Compound  Space group  Case  Method  Remark  Binding energy to the dislocation (positive if they attract, Fermi level at mid-gap, charge +1 at the core and +2 in the bulk) [eV]  Binding energy to the dislocation (positive if they attract, charge +1) [eV]  Binding energy to the dislocation (positive if they attract, charge 0) [eV]
silicon carbide  F-43m  C vacancy at the C-core 30° Shockley partial, Burgers vector 1/6⟨112⟩, line along ⟨110⟩, glide plane (111), core structure: glide set, with its core atoms paired along the line, one defect per 12.3 Å of line  r²SCAN  this method missed its lab check in Si  2.72  3.16  3.78